Computed values

Rb2MgZn2S4 [C2/m]
functional: r²SCAN
calculated energy band gap: 3.24 eV

La2Rh5B4 [Fmmm]
functional: r²SCAN
bare conduction-electron plasma energy E_p: 2.70 eV
minimum principal-axis bare plasma energy ħω_p,min: 1.91 eV
energy of the lowest plasmon mode: 12.82 eV
solar absorptance α_s (opaque): 47 %
T_lum (film thickness 10 nm): 25 %
spectral extent of optical hyperbolicity: 0.00 eV